Calculated properties

- NiAl (Pm-3m), step along [1-10] on the (110) surface, unreconstructed, one layer high, from the vicinal (5 5 -1) surface with terraces 14.3 Å wide, lowest-energy edge termination in PBEsol at midway chemical potentials, whose least coordinated atom is Al with 7 neighbours, with 0.5 more Al atoms per period than the crystal and its terraces would have: DFT-PBEsol (remark: the same calculation in r2SCAN+rVV10 missed its lab check) step formation energy per period (chemical potentials midway between the pure elements' limits) 464 meV, step formation energy per length (chemical potentials midway between the pure elements' limits) 114.6 meV/Å, step formation energy per period (Ni-rich, at pure Ni's chemical potential) 804 meV, step formation energy per period (Al-rich, at pure Al's chemical potential) 124 meV
- NiSi2, A step (close-packed, with a square microfacet) on the (111) surface, fluorite structure, unreconstructed, terrace ending in a whole Si-Ni-Si layer, one layer high, from the vicinal (112) surface with terraces 8.8 Å wide, lowest-energy edge termination in PBEsol at midway chemical potentials, whose least coordinated atom is Si with 5 neighbours, stoichiometric: LDA on rescaled PBEsol geometries (remark: the same calculation in r2SCAN+rVV10 missed its lab check) step formation energy per period 840 meV, step formation energy per length 221.6 meV/Å